HSE gives SiO1.19N0.54 glass (remark: a learned potential made the glass) a calculated band gap including tail states of 5.05 eV.

r²SCAN with HSE06's shift predicts that Si0.88Ca0.12O1.44N0.29 glass (remark: a learned potential made the glass) has a calculated optical band gap Eg from the Tauc plot of 6.07 eV and an index of refraction (n) for 633 nm light of 1.599.

r²SCAN gives HfO2-La2O3 glass (molar ratio 74.2:25.8) (remark: a learned potential made the glass) a static dielectric constant ε0 of 21.7.

r²SCAN+rVV10 predicts that As39S33Sb28 glass (remark: a learned potential made the glass) has a mass density (ρ) of 4.494 g/cc, a tensile modulus of 24.2 GPa, a mean coordination of 2.71, an average nearest-neighbor bond length of 2.523 Å and a formation energy of -0.0262 eV atom⁻¹.

r²SCAN+rVV10 gives HfO2-ZrO2-SiO2-Y2O3 glass (molar ratio 47.4:29.5:17.9:5.3) (remark: a learned potential made the glass) a mass density (ρ) of 6.722 g/cc, a tensile modulus of 129 GPa, a ⟨CN_cation⟩ of 6.03, an average nearest-neighbor bond length of 2.083 Å and a formation energy of -3.58 eV atom⁻¹.

r²SCAN with HSE06's shift gives HfO2-Nb2O5-ZrO2 glass (molar ratio 53.3:18.3:28.4) (remark: a learned potential made the glass) a calculated optical band gap Eg from the Tauc plot of 4.30 eV and an index of refraction (n) for 633 nm light of 2.202.

r²SCAN gives Ta2O5-SiO2-HfO2-ZrO2 glass (molar ratio 37.9:40:13.8:8.3) (remark: a learned potential made the glass) a static dielectric constant ε0 of 12.0.

r²SCAN with HSE06's shift predicts that Si0.75Zr0.25O1.8N0.14 glass (remark: a learned potential made the glass) has a calculated optical band gap Eg from the Tauc plot of 4.96 eV and an index of refraction (n) for 633 nm light of 1.688.

r²SCAN predicts that La2O3-SiO2 glass (molar ratio 43.9:56.1) (remark: a learned potential made the glass) has a static dielectric constant ε0 of 16.1.

r²SCAN with HSE06's shift predicts that Hf0.76Si0.24O1.38N0.41 glass (remark: a learned potential made the glass) has a calculated optical band gap Eg from the Tauc plot of 4.13 eV and an index of refraction (n) for 633 nm light of 2.110.

r²SCAN+rVV10 gives SnO2-MgO-GeO2 glass (molar ratio 60:24:16) (remark: a learned potential made the glass) a mass density (ρ) of 5.670 g/cc, a tensile modulus of 122 GPa, a ⟨CN_cation⟩ of 5.48, an average nearest-neighbor bond length of 2.024 Å and a formation energy of -1.96 eV atom⁻¹.

r²SCAN+rVV10 gives amorphous Zn66Sn21Ga13 oxide (remark: a learned potential made the glass) a mass density (ρ) of 5.849 g/cc, a tensile modulus of 110 GPa, a ⟨CN_cation⟩ of 4.65, an average nearest-neighbor bond length of 2.001 Å and a formation energy of -1.68 eV atom⁻¹.